DFT results

Formula & Symmetry & Theory & Result \\
\hline
BeSi3H6 & P-1 & r2SCAN & computed Kane energy of the transition across the least direct gap 0.05 eV \\
GaSbTe$_4$Zn$_4$ & #160 & r2SCAN & computed Kane energy of the transition across the least direct gap 8.90 eV \\
Rb$_2$Te$_5$ & #19 & r2SCAN+rVV10 & computed Kane energy of the transition across the least direct gap 0.00 eV; computed height of the onset of absorption above the band gap 0.14 eV \\
K2MgTe2 & Ibam & r2SCAN+rVV10 & computed Kane energy of the transition across the least direct gap 6.16 eV \\